Calculated properties

compound & symmetry & case & functional & remark & defect formation enthalpy ΔH_f [eV] \\
\hline
BiCaBaBr & R-3m, #166 & Ca_Bi^0 defect, 32-atom cell, from the pure elements & MACE-MPA-0 (machine-learned potential) & - & 4.48 \\
GaIn5P5As & Pmm2, #25 & Vac_In^0 defect (site 5 of 5), 24-atom cell, from the pure elements & r²SCAN & - & 3.94 \\
Pd6HfSc & P6_3/mmc, #194 & Vac_Pd^0 defect (site 1 of 2), 32-atom cell, from the pure elements & PET-OMat-S (machine-learned potential) & - & 1.89 \\
IrB & P63/mmc & neutral Ir vacancy, 32-atom cell, Ir-rich & PBEsol & - & 2.18 \\
AlZn2Pt4La & R-3m, #166 & Vac_Pt^0 defect (4-fold site), 32-atom cell, from the pure elements & SevenNet-l3i5 (machine-learned potential) & - & 1.15 \\
CuPdCs2Cl6 & I4/mmm, #139 & Cs_i^0 defect, 30-atom cell, from the pure elements & r2SCAN+SOC & doubtful: it includes the strain energy of another functional's geometry & 0.22 \\
AlInZn3Se6 & R3, #146 & Vac_Se^0 defect (next to 1 Al, 1 In and 1 Zn), 33-atom cell, from the pure elements & PBEsol & - & 2.32 \\
Zr6C3O2 & C2/m, #12 & Vac_Zr^0 defect (site 2 of 2), 33-atom cell, from the pure elements & LDA & doubtful: it includes the strain energy of another functional's geometry & 4.68 \\